- RuAl(110)/FE-Hf0.5Zr0.5O2(001) (Pca2_1)/RuAl(110) junction at zero bias (short circuit), 8 cation planes thick, ordered alloy, CsCl-type RuAl strained to fit the film, abrupt single-domain model, polarization counted from cubic fluorite, with 1/2 N added for each outermost cation at its top interface, polarized toward the top interface, at the interface that the polarization points toward: r²SCAN+rVV10 (remark: not checked against measurements) O(film)–Al(electrode) contacts per unit interface area 7.6 per nm², d_min(O_film–Al_electrode) 1.81 Å, mean interfacial bond length between film O and electrode Al 1.93 Å, N(film)–Al(electrode) contacts per unit interface area 3.8 per nm², d_min(N_film–Al_electrode) 1.85 Å, mean interfacial bond length between film N and electrode Al 1.92 Å